First-principles data

crystal; symmetry; case; theory; a-axis κ_ph within one 100 nm crystallite [W/(m K)]; b-axis κ_ph within one 100 nm crystallite [W/(m K)]; c-axis lattice thermal conductivity of a single 100 nm grain [W/(m K)]
Mg₂HfO₄; C2/m, no. 12; at 600 kelvin; r²SCAN; 2.7; 5.8; 3.2
Ba₃ZnRu₂O₉; P-3m1, no. 164; at 300 kelvin; r²SCAN; 3.4; 3.4; 3.0
YBiSe3; P21/m; at 300 K; r2SCAN+rVV10; 0.77; 1.9; 0.72
Ni₂FeAsO₆; R3, no. 146; at 300 kelvin; r2SCAN+U; 8.5; 8.5; 7.8
CuGaF₆; R-3, no. 148; at 600 kelvin; r²SCAN; 4.5; 4.5; 6.4
Au₃AsS₃; R3c, no. 161; at 300 kelvin; r²SCAN; 0.72; 0.72; 0.86
Ba₂CaAl₂As₄; C2/m, no. 12; at 600 kelvin; r2SCAN+rVV10; 0.84; 1.8; 0.75
CdSbS₂Br; C2/m, no. 12; at 300 kelvin; r2SCAN+rVV10; 0.62; 1.5; 0.57